DFT results

## Zn4S2SeTe (space group P3m1), P3m1 order with 40% unlike pairs
PBE results
volume: 23 Å3/atom